Relaxed structures from a DFT study of interstitial Mn at the perfect 60° dislocation in Si (Fd-3m)

They can include metastable forms and reference structures, such as a clean host or a free molecule. Learned potentials proposed many of the starting structures, and made any amorphous part.

The defect in the dipole's cell (MnSi576, net moment 3 μB), relaxed in r2SCAN:
577
Lattice="18.2425 -18.9558 -1.0481 21.6862 18.9558 0.6063 0 0 15.3992" pbc="T T T"
Si 23.818 -0.398 -0.196
Si 25.964 0.448 -0.193
Si 17.612 -2.759 -0.063
Si 19.843 -16.197 0.015
Si 22.121 -15.394 0.025
Si 20.039 -6.721 0.049
Si 22.249 -5.923 0.047
Si 15.464 -3.597 0.006
Si 22.069 -3.56 -0.032
Si 24.268 -2.736 -0.003
Si 15.507 -15.43 0.072
Si 15.65 -13.081 0.139
Si 22.283 -13.028 0.072
Si 24.553 -12.264 0.111
Si 17.854 -12.247 0.09
Si 17.891 -9.889 0.107
Si 24.594 -9.871 0.106
Si 20.1 -9.083 0.082
Si 13.494 -6.835 0.146
Si 26.836 -6.646 0.117
Si 15.634 -5.95 0.086
Si 29.096 -3.316 0.125
Si 11.289 -3.181 0.141
Si 13.541 -9.153 0.177
Si 26.848 -9.071 0.164
Si 29.091 -5.764 0.183
Si 11.341 -9.882 0.345
Si 10.885 -0.932 0.329
Si 31.563 -2.635 0.365
Si 9.122 -6.144 0.483
Si 38.823 -0.427 0.527
Si 32.268 -0.334 0.467
Si 34.539 0.402 0.53
Si 6.907 -6.785 0.605
Si 9.134 -3.857 0.588
Si 34.975 2.735 0.739
Si 4.982 -2.743 0.758
Si 30.809 3.839 0.903
Si 33.034 6.767 0.885
Si 5.431 -0.407 0.971
Si 7.704 0.314 1.038
Si 1.161 0.419 0.981
Si 30.818 6.126 1.003
Si 8.401 2.623 1.133
Si 28.596 9.864 1.142
Si 29.076 0.88 1.152
Si 28.657 3.135 1.318
Si 10.838 3.294 1.34
Si 10.841 5.749 1.294
Si 26.444 6.804 1.33
Si 13.085 9.067 1.311
Si 26.399 9.126 1.305
Si 17.673 5.914 1.432
Si 24.297 5.934 1.391
Si 13.091 6.64 1.356
Si 19.885 6.71 1.43
Si 19.834 9.072 1.403
Si 15.342 9.861 1.376
Si 22.045 9.878 1.377
Si 22.092 12.237 1.399
Si 15.394 12.253 1.38
Si 17.669 13.017 1.421
Si 24.297 13.068 1.352
Si 24.45 15.421 1.423
Si 15.616 2.728 1.492
Si 22.305 2.75 1.537
Si 17.824 3.549 1.512
Si 24.457 3.58 1.469
Si 17.876 15.38 1.497
Si 20.142 16.188 1.494
Si 13.966 -0.456 1.672
Si 20.533 -0.41 1.719
Si 27.192 -0.303 1.742
Si 16.103 0.39 1.659
Si 22.713 0.41 1.726
Si 18.775 -15.395 1.95
Si 18.735 -3.567 1.88
Si 25.533 -3.5 1.932
Si 14.362 -2.807 1.924
Si 20.916 -2.758 1.87
Si 16.543 -16.24 1.976
Si 18.941 -13.036 2.004
Si 21.176 -12.232 1.998
Si 21.221 -9.866 2.005
Si 16.795 -9.098 2.038
Si 23.457 -9.076 2.021
Si 16.73 -6.745 2.012
Si 23.413 -6.698 1.982
Si 18.913 -5.927 1.966
Si 25.647 -5.883 2.018
Si 12.353 -3.909 2.046
Si 27.781 -2.616 1.987
Si 14.586 -12.265 2.071
Si 14.612 -9.928 2.098
Si 27.973 -9.917 2.109
Si 30.228 -6.62 2.136
Si 12.429 -6.192 2.123
Si 32.517 -5.884 2.25
Si 10.236 -9.166 2.308
Si 32.648 -3.501 2.303
Si 31.197 0.704 2.28
Si 10.224 -6.865 2.368
Si 34.995 -2.764 2.36
Si 8.117 -2.95 2.549
Si 35.524 -0.439 2.451
Si 37.787 0.382 2.464
Si 5.86 -5.964 2.554
Si 5.93 -3.635 2.651
Si 33.975 3.61 2.679
Si 10.839 -0.899 2.775
Si 31.769 2.932 2.768
Si 34.066 5.941 2.78
Si 2.197 -0.396 2.907
Si 4.479 0.412 2.942
Si 8.562 -0.667 2.958
Si 4.962 2.748 2.997
Si 29.722 6.823 2.979
Si 29.698 9.127 3.038
Si 7.303 3.471 3.061
Si 7.423 5.862 3.093
Si 27.56 6.032 3.234
Si 9.709 6.604 3.196
Si 11.96 9.904 3.219
Si 25.31 9.928 3.225
Si 12.145 2.627 3.32
Si 14.282 5.881 3.303
Si 16.517 6.692 3.345
Si 23.19 6.727 3.315
Si 16.479 9.071 3.312
Si 23.135 9.081 3.294
Si 18.718 9.857 3.329
Si 18.771 12.223 3.344
Si 25.341 12.257 3.261
Si 21.01 13.027 3.337
Si 25.562 2.795 3.409
Si 14.39 3.497 3.381
Si 21.17 3.56 3.442
Si 27.658 3.702 3.356
Si 21.005 5.918 3.361
Si 21.199 15.386 3.407
Si 23.435 16.223 3.381
Si 12.681 0.307 3.5
Si 18.987 2.751 3.457
Si 17.212 -0.421 3.624
Si 19.375 0.404 3.615
Si 23.923 -0.391 3.671
Si 26.093 0.488 3.671
Si 15.47 -3.603 3.849
Si 22.096 -3.553 3.807
Si 17.613 -2.765 3.791
Si 24.313 -2.739 3.826
Si 19.838 -16.195 3.864
Si 15.486 -15.434 3.906
Si 22.114 -15.387 3.873
Si 22.28 -13.023 3.921
Si 17.85 -12.251 3.937
Si 20.1 -9.083 3.929
Si 20.043 -6.718 3.894
Si 15.632 -5.957 3.941
Si 22.255 -5.92 3.892
Si 11.212 -3 3.856
Si 15.642 -13.08 3.976
Si 24.549 -12.26 3.958
Si 17.89 -9.891 3.955
Si 24.593 -9.869 3.954
Si 26.847 -9.072 4.013
Si 13.506 -6.876 4.05
Si 26.835 -6.648 3.966
Si 29.085 -5.763 4.029
Si 29.08 -3.315 3.977
Si 13.543 -9.186 4.056
Si 11.338 -9.909 4.2
Si 31.507 -2.645 4.205
Si 32.082 -0.316 4.224
Si 9.131 -6.098 4.321
Si 34.423 0.404 4.336
Si 6.918 -6.759 4.448
Si 9.127 -3.798 4.413
Si 38.816 -0.434 4.376
Si 5.012 -2.745 4.626
Si 34.944 2.728 4.569
Si 33.022 6.737 4.741
Si 1.137 0.424 4.823
Si 30.812 3.776 4.775
Si 5.536 -0.42 4.862
Si 30.808 6.076 4.865
Si 7.878 0.292 4.976
Si 8.435 2.629 4.994
Si 28.6 9.886 4.987
Si 10.846 5.751 5.149
Si 26.433 6.843 5.127
Si 26.397 9.157 5.126
Si 10.854 3.301 5.199
Si 24.298 5.943 5.235
Si 13.094 6.639 5.209
Si 13.085 9.063 5.165
Si 15.34 9.86 5.228
Si 22.047 9.876 5.228
Si 15.388 12.251 5.232
Si 24.305 13.061 5.212
Si 15.605 2.728 5.339
Si 28.727 2.967 5.316
Si 24.447 3.59 5.319
Si 17.67 5.91 5.284
Si 19.884 6.706 5.283
Si 19.834 9.07 5.255
Si 22.094 12.236 5.251
Si 17.66 13.013 5.269
Si 17.832 15.377 5.328
Si 24.473 15.417 5.288
Si 20.112 16.185 5.332
Si 22.298 2.755 5.377
Si 17.82 3.543 5.362
Si 13.834 -0.501 5.495
Si 20.539 -0.411 5.547
Si 16 0.379 5.493
Si 22.703 0.413 5.535
Si 18.738 -3.572 5.724
Si 20.916 -2.76 5.702
Si 27.247 -0.322 5.669
Si 16.525 -16.237 5.817
Si 18.764 -15.399 5.797
Si 21.172 -12.237 5.848
Si 23.408 -6.704 5.831
Si 18.92 -5.93 5.814
Si 12.281 -3.741 5.81
Si 25.523 -3.509 5.784
Si 14.365 -2.811 5.762
Si 27.773 -2.643 5.849
Si 18.934 -13.04 5.854
Si 14.602 -12.28 5.926
Si 21.216 -9.87 5.855
Si 16.799 -9.097 5.887
Si 23.453 -9.082 5.871
Si 16.738 -6.743 5.861
Si 12.381 -6.066 5.939
Si 25.641 -5.89 5.868
Si 14.629 -9.954 5.957
Si 27.973 -9.914 5.958
Si 30.224 -6.612 5.984
Si 10.239 -9.149 6.148
Si 32.511 -5.872 6.098
Si 32.633 -3.484 6.145
Si 10.216 -6.845 6.207
Si 34.981 -2.759 6.205
Si 31.382 0.646 6.239
Si 35.472 -0.426 6.261
Si 37.758 0.384 6.294
Si 5.878 -5.959 6.41
Si 8.18 -2.95 6.423
Si 29.101 0.865 6.4
Si 5.977 -3.627 6.516
Si 34.016 3.615 6.54
Si 31.828 2.928 6.638
Si 34.082 5.943 6.634
Si 2.176 -0.393 6.73
Si 4.439 0.424 6.748
Si 4.961 2.753 6.836
Si 29.714 6.839 6.819
Si 8.764 -0.725 6.917
Si 7.303 3.485 6.9
Si 7.422 5.871 6.937
Si 29.702 9.142 6.879
Si 9.708 6.61 7.044
Si 27.583 3.876 7.126
Si 27.51 6.161 7.057
Si 23.141 9.083 7.145
Si 11.958 9.909 7.069
Si 25.327 9.905 7.084
Si 25.359 12.244 7.116
Si 12.147 2.595 7.179
Si 25.557 2.8 7.245
Si 14.387 3.486 7.235
Si 14.279 5.872 7.157
Si 21.013 5.916 7.211
Si 16.513 6.689 7.196
Si 23.198 6.731 7.165
Si 16.475 9.068 7.162
Si 18.714 9.856 7.178
Si 18.765 12.222 7.191
Si 21.003 13.024 7.184
Si 21.18 15.384 7.242
Si 23.413 16.227 7.216
Si 18.99 2.75 7.306
Si 21.175 3.556 7.293
Si 17.209 -0.417 7.44
Si 12.745 0.28 7.424
Si 19.386 0.402 7.444
Si 23.803 -0.399 7.501
Si 25.942 0.451 7.481
Si 22.063 -3.563 7.645
Si 17.612 -2.76 7.632
Si 24.258 -2.74 7.648
Si 19.841 -16.198 7.709
Si 22.119 -15.395 7.721
Si 20.037 -6.724 7.746
Si 22.246 -5.926 7.741
Si 15.464 -3.598 7.704
Si 15.501 -15.435 7.77
Si 15.647 -13.085 7.837
Si 22.281 -13.029 7.77
Si 17.851 -12.25 7.789
Si 24.551 -12.266 7.81
Si 17.889 -9.892 7.806
Si 24.592 -9.873 7.805
Si 20.098 -9.086 7.779
Si 13.493 -6.836 7.845
Si 26.832 -6.649 7.815
Si 15.633 -5.951 7.785
Si 29.069 -3.308 7.839
Si 11.29 -3.181 7.843
Si 13.539 -9.155 7.875
Si 26.846 -9.073 7.863
Si 29.082 -5.759 7.881
Si 11.34 -9.887 8.043
Si 10.886 -0.932 8.03
Si 31.52 -2.633 8.072
Si 9.123 -6.143 8.183
Si 38.815 -0.429 8.211
Si 32.234 -0.334 8.166
Si 34.513 0.396 8.229
Si 6.908 -6.785 8.305
Si 9.136 -3.857 8.29
Si 34.967 2.729 8.434
Si 4.983 -2.743 8.457
Si 30.807 3.824 8.6
Si 33.031 6.762 8.581
Si 5.432 -0.407 8.669
Si 7.705 0.314 8.737
Si 1.156 0.418 8.673
Si 30.817 6.114 8.704
Si 8.401 2.623 8.833
Si 28.596 9.863 8.841
Si 29.038 0.886 8.855
Si 28.65 3.14 9.031
Si 10.839 3.293 9.04
Si 10.84 5.748 8.994
Si 26.44 6.812 9.032
Si 13.084 9.064 9.013
Si 26.398 9.131 9.007
Si 24.297 13.067 9.049
Si 17.673 5.913 9.131
Si 24.294 5.939 9.091
Si 13.091 6.638 9.058
Si 19.886 6.709 9.129
Si 19.834 9.072 9.101
Si 15.339 9.865 9.078
Si 22.045 9.877 9.076
Si 22.091 12.236 9.097
Si 15.386 12.26 9.08
Si 17.661 13.019 9.118
Si 24.451 15.42 9.119
Si 15.617 2.727 9.192
Si 22.301 2.751 9.234
Si 17.825 3.548 9.21
Si 24.451 3.587 9.163
Si 17.84 15.385 9.169
Si 20.12 16.188 9.179
Si 13.967 -0.457 9.372
Si 20.523 -0.411 9.418
Si 27.144 -0.291 9.428
Si 16.106 0.39 9.358
Si 22.698 0.41 9.419
Si 18.78 -15.395 9.646
Si 18.736 -3.568 9.574
Si 25.449 -3.512 9.596
Si 14.366 -2.808 9.624
Si 20.916 -2.759 9.556
Si 27.651 -2.62 9.633
Si 16.551 -16.237 9.669
Si 18.942 -13.036 9.702
Si 21.176 -12.234 9.696
Si 21.217 -9.869 9.704
Si 16.794 -9.099 9.736
Si 23.452 -9.081 9.719
Si 16.729 -6.746 9.71
Si 23.402 -6.705 9.679
Si 18.912 -5.928 9.664
Si 25.631 -5.889 9.709
Si 12.355 -3.91 9.746
Si 14.584 -12.268 9.769
Si 14.611 -9.93 9.796
Si 27.971 -9.917 9.808
Si 30.227 -6.616 9.826
Si 12.43 -6.192 9.823
Si 10.236 -9.167 10.007
Si 32.514 -5.877 9.956
Si 32.656 -3.489 9.987
Si 31.169 0.683 10.005
Si 10.225 -6.866 10.068
Si 35.002 -2.763 10.057
Si 35.542 -0.436 10.133
Si 8.117 -2.95 10.249
Si 37.8 0.382 10.156
Si 5.859 -5.962 10.253
Si 5.93 -3.634 10.35
Si 33.971 3.603 10.376
Si 10.84 -0.899 10.475
Si 31.762 2.918 10.472
Si 34.062 5.936 10.477
Si 2.195 -0.396 10.6
Si 4.478 0.412 10.638
Si 8.562 -0.667 10.658
Si 4.961 2.747 10.695
Si 29.72 6.822 10.676
Si 29.697 9.126 10.737
Si 7.303 3.47 10.76
Si 7.422 5.861 10.792
Si 27.554 6.044 10.939
Si 9.708 6.604 10.896
Si 11.958 9.906 10.919
Si 25.308 9.932 10.926
Si 12.145 2.627 11.02
Si 14.283 5.879 11.004
Si 16.517 6.692 11.044
Si 23.188 6.728 11.016
Si 16.479 9.072 11.01
Si 23.134 9.082 10.994
Si 18.718 9.858 11.026
Si 18.771 12.225 11.038
Si 25.34 12.26 10.961
Si 21.01 13.028 11.033
Si 25.549 2.806 11.107
Si 14.391 3.496 11.081
Si 21.168 3.56 11.141
Si 27.645 3.715 11.052
Si 21.004 5.918 11.06
Si 21.19 15.388 11.093
Si 23.429 16.223 11.073
Si 12.682 0.307 11.2
Si 18.986 2.75 11.157
Si 17.211 -0.422 11.326
Si 19.374 0.403 11.317
Si 23.896 -0.389 11.37
Si 26.06 0.495 11.353
Si 15.475 -3.603 11.55
Si 22.073 -3.555 11.506
Si 17.62 -2.766 11.491
Si 24.279 -2.736 11.513
Si 19.841 -16.194 11.562
Si 15.523 -15.407 11.605
Si 22.116 -15.387 11.572
Si 22.28 -13.023 11.62
Si 17.861 -12.241 11.637
Si 20.103 -9.08 11.628
Si 20.04 -6.717 11.594
Si 15.633 -5.958 11.641
Si 22.251 -5.92 11.591
Si 28.829 -3.354 11.607
Si 11.213 -3 11.556
Si 15.655 -13.061 11.675
Si 24.549 -12.261 11.657
Si 17.893 -9.884 11.655
Si 24.589 -9.87 11.654
Si 26.841 -9.073 11.712
Si 13.506 -6.876 11.749
Si 26.822 -6.648 11.661
Si 29.076 -5.774 11.72
Si 13.543 -9.188 11.755
Si 11.337 -9.91 11.899
Si 32.262 -0.252 11.925
Si 9.131 -6.098 12.02
Si 31.762 -2.564 11.974
Si 34.55 0.473 12.046
Si 6.917 -6.758 12.147
Si 9.127 -3.798 12.113
Si 38.825 -0.434 12.071
Si 5.007 -2.744 12.323
Si 34.989 2.783 12.27
Mn 29.737 -1.239 12.449
Si 33.022 6.735 12.44
Si 1.143 0.424 12.52
Si 30.811 3.778 12.47
Si 5.533 -0.419 12.56
Si 30.805 6.08 12.565
Si 7.876 0.293 12.675
Si 8.434 2.629 12.693
Si 28.599 9.888 12.685
Si 10.847 5.752 12.848
Si 26.428 6.85 12.829
Si 26.394 9.163 12.828
Si 10.854 3.301 12.898
Si 24.295 5.945 12.937
Si 13.095 6.64 12.909
Si 13.087 9.065 12.863
Si 15.342 9.86 12.927
Si 22.046 9.877 12.928
Si 22.093 12.238 12.95
Si 15.396 12.251 12.929
Si 24.303 13.064 12.912
Si 15.605 2.727 13.04
Si 28.724 2.968 12.999
Si 24.441 3.59 13.021
Si 17.67 5.909 12.983
Si 19.884 6.707 12.983
Si 19.834 9.071 12.953
Si 17.667 13.013 12.968
Si 17.848 15.375 13.022
Si 24.467 15.42 12.984
Si 20.123 16.186 13.028
Si 22.293 2.757 13.079
Si 17.821 3.542 13.062
Si 13.835 -0.502 13.195
Si 16.001 0.378 13.194
Si 22.699 0.415 13.243
Si 20.537 -0.412 13.253
Si 27.221 -0.33 13.344
Si 18.742 -3.571 13.43
Si 20.921 -2.759 13.415
Si 16.539 -16.229 13.52
Si 18.775 -15.396 13.499
Si 21.175 -12.235 13.549
Si 23.402 -6.704 13.532
Si 18.921 -5.928 13.516
Si 12.282 -3.741 13.509
Si 25.439 -3.515 13.496
Si 14.367 -2.811 13.462
Si 18.939 -13.037 13.554
Si 14.607 -12.276 13.627
Si 21.216 -9.868 13.556
Si 16.801 -9.095 13.588
Si 23.453 -9.083 13.571
Si 16.739 -6.741 13.562
Si 12.382 -6.067 13.639
Si 25.636 -5.893 13.571
Si 27.678 -2.693 13.572
Si 14.63 -9.951 13.657
Si 27.975 -9.908 13.656
Si 30.235 -6.595 13.681
Si 10.239 -9.149 13.847
Si 32.531 -5.866 13.796
Si 10.216 -6.845 13.907
Si 32.752 -3.481 13.896
Si 35.06 -2.758 13.929
Si 31.44 0.658 13.937
Si 35.521 -0.421 13.978
Si 37.792 0.39 14
Si 5.876 -5.958 14.109
Si 8.177 -2.95 14.122
Si 29.119 0.87 14.093
Si 5.973 -3.626 14.214
Si 34.029 3.624 14.244
Si 31.832 2.955 14.338
Si 34.083 5.951 14.336
Si 2.174 -0.392 14.432
Si 4.438 0.424 14.449
Si 4.961 2.753 14.537
Si 29.713 6.844 14.517
Si 8.762 -0.725 14.616
Si 7.303 3.487 14.6
Si 7.423 5.873 14.637
Si 29.7 9.146 14.578
Si 9.71 6.613 14.743
Si 27.583 3.869 14.82
Si 27.512 6.157 14.75
Si 23.14 9.084 14.846
Si 11.962 9.919 14.764
Si 25.325 9.908 14.786
Si 25.357 12.247 14.817
Si 12.147 2.595 14.879
Si 25.558 2.796 14.943
Si 14.387 3.486 14.935
Si 14.279 5.872 14.856
Si 21.012 5.916 14.912
Si 16.513 6.687 14.894
Si 23.197 6.731 14.867
Si 16.478 9.067 14.86
Si 18.715 9.855 14.877
Si 18.769 12.221 14.891
Si 21.006 13.025 14.884
Si 21.183 15.384 14.944
Si 23.414 16.228 14.917
Si 18.99 2.75 15.008
Si 21.174 3.557 14.996
Si 17.21 -0.417 15.143
Si 12.744 0.28 15.124
Si 19.386 0.403 15.149
